Simulation summary

Q: What does DD-RSH-CAM give for ilmenite-type ZnSiO3?
A: The calculated smallest direct gap is 8.019 eV.

Task: estimate the LDA result for TiCs2Se3 [Cmcm, #63].
Answer: calculated smallest direct gap 0.868 eV

Task: estimate the TASK result for ordered Cd0.75Zn0.25Se [Amm2, #38] (+2.4% shear deformation between [010] and [100]).
Answer: calculated smallest direct gap 1.970 eV

Q: What does evGW0@PBEsol give for ordered Ga0.25Al0.75As [P-4m2, #115]?
A: The calculated smallest direct gap is 1.931 eV.
Experiment gives Ga0.25Al0.75As (alloy, F-43m) a smallest direct gap of 2.42 eV (300 K, Schottky barrier photoresponse).